DFT results

pristine (-111) facet of m-ZrO2, C atom (in C3H5O2; bonded to 2 H and 2 C) of reacted EtCOOH (split into C3H5O2 (on Zr) and H (on O)), coverage = 0.75/nm2 by r²SCAN ΔSCF on r²SCAN+rVV10 geometries (remark: not checked against measurements; other products may be lower) -> core-level C 1s binding-energy shift (relative to C bonded to 2 H and 2 C in gaseous EtCOOH) -1.09 eV, initial-state part of the C 1s shift (relative to C bonded to 2 H and 2 C in gaseous EtCOOH) 0.10 eV, final-state (screening) part of the C 1s shift (relative to C bonded to 2 H and 2 C in gaseous EtCOOH) -1.19 eV
HfO2 in Pca21, Ta–La defect pair (Ta(Hf)–La(Hf)), charge +1, spin 1/2, about C1 symmetry, nucleus: Hf with 7 O at 2.00 to 2.32 Å, 2.08 Å from the atom with the most spin by r²SCAN on HSE06 geometries (remark: a lower, rearranged state exists; the electron may be partly the host's own; the isotropic part lacks core polarization) -> isotropic hyperfine coupling constant of ¹⁷⁷Hf -20.5 MHz, axial part (A∥ − A_iso)/2 of the ¹⁷⁷Hf hyperfine tensor -0.93 MHz
H segregated to the coincidence interface between Cu(111) and W(110), areal solute density 1/1.11 nm⁻², commensurate 10:8 surface cells, θ = 5.3°, ε(W) = -0.3%, -2.3% by PBEsol (remark: not checked against measurements; an idealized interface, with no sites tried inside the W) -> minimum segregation energy over all sites, relative to an interstitial site in bulk Cu (negative if bound) -0.27 eV
TiN(111), with a full layer of NH in the places of the next N, reaction N-H* + WF6 → N-WF5* + HF (first ligand exchange), in-plane supercell area 0.93 nm² by rev-vdW-DF2//r²SCAN+rVV10 (remark: not checked against measurements) -> adsorption energy before reaction, E(adsorbed) − E(separated) -0.98 eV, reaction energy ΔE, separated reactants → separated products 1.00 eV, E(separated products, best site found) − E(separated reactants) -0.60 eV
amorphous InGaZnO4, interstitial H (charge 0; as H on metal; nearest metals Zn at 1.7 Å, Zn at 2.7 Å, Zn at 2.8 Å, Ga at 2.9 Å and Zn at 3.0 Å) by HSE06 (remark: not checked against measurements; a learned potential made the glass) -> energy of this form relative to the mean of the charge states either side, positive when it is never stable, counting only the hydride at -1 2.08 eV
ScAl in Pm-3m, Li migration by the vacancy mechanism, on Sc's site, paired with a vacancy of Sc by r²SCAN -> Q_B(Li, TS) from Bader charge analysis 0.85 e, transition-state lithium magnetic moment 0 Bohr magnetons, relaxation volume ΔV_rel at the transition state -6.5 Å^3, shortest Li-Al interatomic distance at the saddle point 2.76 angstrom, shortest Li-Sc interatomic distance at the saddle point 3.16 angstrom
Mo3Al in Pm-3n, Mo migration by the vacancy mechanism, self-diffusion by PBEsol on r²SCAN geometries (remark: not checked against measurements; an upper bound; activation energies built on it missed their lab check) -> migration energy for three-dimensional diffusion 3.49 eV
CdTe, Zr replacing Cd (Zr(Cd)), spin-polarized, total moment 0 μB at charge state +2 and 1 μB at charge state +1 by DD-r²SCAN -> mass-weighted structural difference ΔQ = (Σ m_i ΔR_i²)^½ between charge states +2 and +1 3.05 amu^½ Å, largest atomic displacement between the +2 and +1 charge states 0.07 angstrom
a-InZnO (In:Zn = 5:1), In atom (bonded to 5 O; 2.75 Å from the defect) at interstitial H (charge +1; as a hydroxyl; nearest metals In at 2.6 Å, In at 2.8 Å, In at 2.9 Å, In at 2.9 Å and In at 3.1 Å) by r²SCAN (remark: not checked against measurements; a learned potential made the glass; without the cell's charged background, about 0.2 eV higher per unit of positive charge; with the core hole its sign may differ) -> initial-state In 1s core-level binding energy shift relative to the In average in the defect-free film 0.33 eV, initial-state ΔBE(In 1s) vs. the same atom without the defect 0.28 eV
cleavage of the In–O bond by aqueous OH⁻ in the InCl2(H2O)-OIn(OH)2(H2O) cluster model of In2O3, reactants plus 3 explicit H2O, etchant conc. 1 M, hydrolysis route by ωB97M-V/C-PCM//B3LYP-D4 (remark: this method missed its lab check; the metal has fewer neighbors than in many solids, so may react far more easily than its film; the metal may hold too few waters; ωB97M-V's barriers on metals are below measured ones; forms with a further bridge, which can be much lower, were left out) -> activation free energy at 25 °C (largest rise from the reactants or any earlier minimum) 33.0 kJ/mol, common logarithm of the transition-state theory (TST) rate per bond per second in 1 molar etchant at 25 °C 7.0
initially clean Ir(100) after adsorption of 13.6 I atoms per nm², reaction HI(g) → I(surface) + 1/2 H2(g), 1.18 nm² slab cell by rev-vdW-DF2//r²SCAN+rVV10 (remark: r2SCAN+rVV10 missed its lab check; a rebuilt layer, which a real surface needn't reach) -> coverage-averaged reaction energy, 0 → this coverage -1.08 eV
4H-SiC, B–Al defect pair (B(C)–Al(Si)), 4H polytype, charge -1, spin 1/2, on the hexagonal site of Si and the quasi-cubic site of C, about Cs symmetry, nucleus: B with 3 Si at 1.91 Å and 1 Al at 2.12 Å, part of the defect and with the most spin by HSE06 (remark: in a test radical the isotropic part was over 25% off the all-electron value) -> isotropic component of the boron-11 hyperfine interaction 19.8 MHz, dipolar hyperfine coupling T of ¹¹B (A∥ = a_iso + 2T) 31.1 MHz
OH-terminated α-quartz SiO2(0001) with 9.7 geminal OH groups per nm², ordered monolayer of the silanetriol C11H27NO3Si (O-H* + R-Si(OH)3 → O-Si(OH)2R* + H2O, R = 11-aminoundecyl), packing density 4.87 molecules/nm², 1 per supercell by BEEF-vdW on rev-vdW-DF2 geometries (remark: not checked against measurements; the silanes aren't cross-linked; includes a rearrangement of the surface) -> SAM formation energy per molecule vs the unfunctionalized surface and gas-phase precursor (negative if exothermic) -0.73 eV
CH2OH adsorbed on the (0001) surface of Ru precovered with 3.1 Me-amd per nm², 1.59 nm² cell, Me-amd: N,N'-dimethylacetamidinate by rev-vdW-DF2 -> shortest C–Ru bond length between adsorbate and surface 2.16 angstrom, shortest H–Ru bond length between adsorbate and surface 1.98 angstrom, shortest O–Ru bond length between adsorbate and surface 2.27 angstrom, max. C-H bond length (adsorbate) 1.15 angstrom, length of the C–O bond in the adsorbed state 1.47 angstrom, length of the O–H bond in the adsorbed state 1.00 angstrom
wurtzite GaN in P63mc, Ag on Ga's site, charge -1, spin 1/2, about C3v symmetry, nucleus: N with 3 Ga at 1.88 to 1.90 Å and 1 Ag at 2.20 Å, 3.53 Å from the atom with the most spin, mean of 3 alike by HSE06 -> ¹⁴N principal hyperfine coupling constant (smallest in magnitude) 0.43 MHz, ¹⁴N A-tensor eigenvalue of intermediate magnitude 0.51 MHz, principal ¹⁴N hyperfine coupling constant of largest magnitude 10.4 MHz, core-polarization contribution to the ¹⁴N isotropic hyperfine coupling constant -3.17 MHz
perovskite SrHfO3 with 1 Zn for Hf and 1 O vacancy in 8 formula units, lowest arrangement found, stress-free, space group P1, pseudocubic axes a ≤ b ≤ c, single domain at 0 K and fixed strain by r²SCAN+rVV10 with PBEsol's Born charges and ε∞ (remark: this method missed its lab check) -> minimum principal static relative permittivity 21.6, median eigenvalue of the static permittivity tensor ε_s 25.5, maximum principal static relative permittivity 27.9